First-principles data

[RPBE] O diffusion along the coherent interface of W(001) with TiN(001), near-coincidence 1:1 cell, rotated through 0°, TiN layer under 5.9% and 5.9% in-plane strain (remark: the same calculation in r2SCAN missed its lab check; an idealized interface): substitutional O energy relative to the most stable O site there = 1.15 eV, excess energy of O on an interstitial site over the most favorable O configuration there = 0.00 eV
[RPBE] bulk diffusion of oxygen in bcc molybdenum (remark: the same calculation in r2SCAN missed its lab check): substitutional O energy relative to the most stable O site there = 0.25 eV